Calculated properties

## Ga4Al2P3As3 (space group P-4m2)
PBEsol results
K_0: 78 GPa

## rhombohedral MgCd3STe3 (space group R3m)
PET-OMAD-S (machine-learned potential) results
K_0: 42 GPa

## tetragonal NiCu2SiS4 (space group I-42m)
SevenNet-l3i5 (machine-learned potential) results
remark: not the ground state
K_0: 84 GPa

## monoclinic CdZnSr2O2S2 (space group Cm)
SevenNet-0 (machine-learned potential) results
K_0: 58 GPa

## NiYScSiO6 (space group R3)
PBEsol results
K_0: 184 GPa

## monoclinic GaGd3O6 (space group Cm)
PBEsol results
K_0: 53 GPa

## hexagonal GaInBP3 (space group P63mc)
PET-MAD-S 1.6 (machine-learned potential) results
K_0: 87 GPa

## MgPd2Zn3 (space group P6/mmm)
HSEsol results
K_0: 111 GPa

## monoclinic tristrontium tungstate (space group C2/m)
PBEsol results
K_0: 113 GPa

## tetragonal CuRu2Sc3 (space group P4/mmm)
PET-MAD-S 1.6 (machine-learned potential) results
K_0: 110 GPa

## tetragonal Ga4La (space group I4/mmm)
MACE-MPA-0 (machine-learned potential) results
K_0: 60 GPa

## tetragonal HfZnN2 (space group I-42d)
LDA results
K_0: 166 GPa

## trigonal Sn2BaTe3 (space group P-3m1)
PBEsol results
K_0: 41 GPa

## tetragonal Zr4Si4Se3S (space group I4mm)
r²SCAN results
K_0: 83 GPa

## monoclinic ordered Ba0.5Ca0.5N2 (space group C2)
HSE06 results
K_0: 51 GPa

## Y2Ag2Ga (space group Cmmm)
HSE06 results
K_0: 68 GPa

## Sc4YN5 (space group Immm)
PBEsol results
K_0: 201 GPa

## rhombohedral trinickel boride (space group R-3c)
PBEsol results
K_0: 217 GPa

## triclinic AlPS2Se2 (space group P1)
PBEsol results
K_0: 23 GPa

## hexagonal InRh3CaGe (space group P-6m2)
PET-MAD-S 1.6 (machine-learned potential) results
K_0: 122 GPa

## monoclinic Na3Fr2Br5 (space group C2/m)
PET-MAD-S 1.6 (machine-learned potential) results
K_0: 15 GPa

## rhombohedral silver hexafluoroantimonate(V) (space group R-3)
PBEsol results
K_0: 4 GPa

## LaPd2Al (space group Pmmn)
PET-OMat-S (machine-learned potential) results
K_0: 76 GPa

## tetragonal ordered LaAs0.5Sb0.5 (space group P4/mmm)
HSE06 results
K_0: 62 GPa